Q: What does r2SCAN+rVV10 give for Ti27S52 [C2] (remark: the magnetic order is undecided)?
A: The net spin moment is 0.01 Bohr magnetons per atom.

Task: estimate the r2SCAN result for HfTi4Ni15 [P4/m].
Answer: net spin moment 0.00 Bohr magnetons per atom

Q: What does r2SCAN give for La3CAs [Pnma]?
A: The net spin moment is 0.00 Bohr magnetons per atom.

Q: What does r2SCAN give for Ba7I2F12 [P-3m1]?
A: The net spin moment is 0.00 Bohr magnetons per atom.

Task: estimate the r2SCANh result for Cu2ZnSiO4 [Pc].
Answer: net spin moment 0.00 Bohr magnetons per atom

Task: estimate the HSE06 result for RaSn2O5 [Cmce].
Answer: net spin moment 0.00 Bohr magnetons per atom

Task: estimate the r2SCAN result for Mg2CuZn3 [R-3m].
Answer: net spin moment 0.00 Bohr magnetons per atom

Task: estimate the r2SCAN+rVV10 result for BaSrSn2Se4 [P2].
Answer: net spin moment 0.00 Bohr magnetons per atom